Computed values

Crystal & Symmetry & System & experiment & Theory & Remark & Ionization potential (IP) [eV] \\
\hline
Ga2SbBi & I-42d & (110) surface, 8.9 Å film & - & HSE06 & - & 4.6 \\
BiMnSbTe$_{4}$ & No. 160 & two-dimensional crystal, 1 layer & - & r2SCAN+rVV10 & - & 4.7 \\
(11$\bar{2}$0) BrClCuLi surface & No. 156 & 11.6 Å film & - & GGA-PBEsol & - & 5.4 \\
(100) AlN$_{6}$Sc$_{5}$ surface & No. 12 & 6.7 Å film & - & GGA-PBE & - & 3.3 \\
(100) α-cristobalite silica surface & - & 7.6 Å film & SiO2 (amorphous): ionisation energy 9.4 eV & HSE06 & - & 9.4 \\
BiSbSnTe$_{4}$ & No. 160 & two-dimensional crystal, 1 layer & - & PBE+rVV10L & doubtful & 5.0 \\
strontium telluride & - & thin film exposing the (001) face, about 13 Å thick & - & GGA-PBE & - & 4.6 \\
stannous sulfate & No. 62 & two-dimensional crystal, 1 layer & - & HSE06@PBE & - & 9.0 \\
(11$\bar{2}$0) SeSn$_{2}$Te surface & No. 166 & 8.8 Å film & - & LDA & - & 4.9 \\
SrMg2N2 & P-3m1 & (11-20) surface, 3.6 Å film & - & GGA-PBEsol & - & 2.7 \\
6H-ZnS & P63mc & (10-10) surface, 7.8 Å film & ZnS (phase not stated): ionisation energy 7.5 eV & LDA & - & 5.1 \\
HfSSe & No. 156 & two-dimensional crystal, 1 layer & - & LDA & doubtful & 6.1 \\
(0001) β-germanium nitride surface & No. 176 & 7.7 Å film & - & HSE06@PBE & - & 6.8 \\
(010) AlAs$_{2}$Ga$_{3}$P$_{2}$ surface & No. 8 & 9.8 Å film & - & HSE06@PBE & - & 5.6 \\
(11$\bar{2}$0) Cd$_{2}$HgS$_{2}$Se surface & No. 156 & 4.2 Å film & - & GGA-PBEsol & - & 5.7 \\
(110) zinc-blende GeSi surface & No. 216 & 9.8 Å film, hydrogen-capped & - & LAK & - & 4.8 \\
(001) pyrite-type AlHO$_{2}$ surface & - & 11.9 Å film & - & r²SCAN & - & 7.3 \\
Ga$_{3}$SSe$_{2}$ & No. 8 & two-dimensional crystal, 2 layers & - & PBEsol+D3(BJ) & doubtful & 5.8 \\
LaBiS3 & P3m1 & (11-20) surface, 4.6 Å film & - & LAK & - & 5.8 \\
(110) aluminum arsenide surface & - & 4.1 Å film & AlAs (F-43m): ionisation energy 6 eV & HSE06@PBE & - & 6.1 \\
(100) lithium hafnate surface & No. 12 & 4.7 Å film & - & rVV10 & - & 6.0 \\
(010) Cd$_{3}$SeTe$_{2}$ surface & No. 44 & 20.6 Å film & - & GGA-PBE & - & 5.3 \\
(001) calcium molybdate surface & No. 88 & 13.8 Å film & - & HSE06@PBE & - & 8.5 \\
LaBiI6 & - & neutral Bi vacancy in a sheet, 32-atom cell & - & GGA-PBE & - & 6.2 \\
(11$\bar{2}$0) wurtzite lithium chloride surface & - & 7.9 Å film & - & GGA-PBE & - & 7.6 \\
(11$\bar{2}$0) Al$_{2}$NP surface & No. 160 & 7.0 Å film & - & GGA-PBE & - & 5.3 \\
(110) gallium arsenide surface & - & 8.2 Å film & ionisation energy 5.4 eV (single crystal, (110) face, cleaved surface, photoelectric yield spectra) & HSE06@PBE & - & 5.3 \\
GeSnO4 & Cmmm & (010) surface, 6.6 Å film & - & PBE+D3(BJ) & - & 7.5 \\
CdCl2-type nickel iodide & No. 166 & two-dimensional crystal, 3 layers & - & PBE+D3(BJ) & not the ground state & 5.1 \\
lead selenide & - & thin film exposing the (110) face, about 9 Å thick, with Sn for the outermost Pb & - & HSE06@PBE & - & 5.2 \\
chloromagnesite (magnesium chloride) & - & two-dimensional crystal, 3 layers & - & PBE+D3 & - & 8.1 \\
(11$\bar{2}$0) Hg$_{2}$STe surface & No. 160 & 8.8 Å film & - & r²SCAN & - & 5.4 \\